According to HSE06 with spin-orbit coupling, rhombohedral strontium lead tin iodide (SrPbSnI6) [R3m, #160] has a HSE06 spin-splitting energy ΔE at the CBM of 0.000 meV, an Eg (HSE06+SOC) of 2.28 eV, a HSE06 spin splitting at the valence band maximum of 1 meV, a Rashba parameter at the conduction band minimum (HSE06) of 0.00 eV Å, a Rashba parameter at the valence band maximum (HSE06) of 0.05 eV Å and a direct–fundamental bandgap difference ΔEg in HSE06 with SOC of 0.00 eV.
At the r2SCAN level, LiBTe2 [I-42d] shows a magnetization M of 0.0 μB/atom.
At the the Bethe-Salpeter equation (on r²SCAN's bands) level, anticotunnite Rb2S shows a lowest singlet exciton binding energy from the Bethe–Salpeter equation of 0.431 eV, an E(first bright exciton) − E(S1) of 123 meV, an energy of the first non-dark singlet exciton relative to the lowest singlet of 123 meV, a total oscillator strength of the first bright excitonic transition of 0.62 per nm³ and an oscillator strength of the first bright exciton along its strongest polarization direction of 1.9 per nm³.
At the r2SCAN level, orthorhombic cesium copper sulfide (CsCuS2) [Cmcm, #63] shows an E_f of -0.7 eV atom⁻¹.